## 1T-SnSe2 (P-3m1), sheet, 1 layer
r2SCAN+rVV10 results
CBM depth below vacuum: 5.2 eV
measured: SnSe2 (P-3m1): electron affinity 5.18 eV (n-type)